atomic H adsorbed on the clean ZrN(100) surface (coverage of 0.73 × 10¹⁴ cm⁻²) was studied in vdW-DF2, where its length of the shortest adsorbate-to-surface H-Zr bond equals 1.94 angstrom.